Computed values

single Rh impurity atom in densified SiO2 glass, charge +3 e, most stable site in each amorphous cell, cell-averaged / r2SCAN meta-GGA (remark: this method missed its lab check; the glass is a bond-switching model) / minimum interatomic distance to Rh 1.96 Å
an extra Rh atom in amorphous MgSiO3, charge -1, mean over cells' lowest sites / r2SCAN meta-GGA (remark: this method missed its lab check; a learned potential made the glass) / minimum interatomic distance to Rh 2.04 Å
an extra Rh atom in amorphous Na2Si2O5, charge +2, mean over cells' lowest sites / r2SCAN meta-GGA (remark: this method missed its lab check; a learned potential made the glass) / minimum interatomic distance to Rh 1.98 Å